Simulation summary

1. Si(100)-(2×1), with one H on each dimer atom, etch step (*Si)2(*SiH)SiF + HF(g) + HF(g) → (*Si)(*SiH)SiF2 + *SiH + HF(g) (HF breaking the Si-Si back bond, with a second HF as the proton's relay), 1.18 nm² cell: transition-state theory on ωB97M-V//r²SCAN+rVV10 with a CCSD(T) cluster correction (remark: r2SCAN+rVV10 missed its lab check on barriers) log10(k/s⁻¹) from the adsorbed state at 25 °C -13.3, log10(k/s⁻¹) from the adsorbed state at 250 °C -2.4, log10(k/s⁻¹) from the adsorbed state at 600 °C 3.4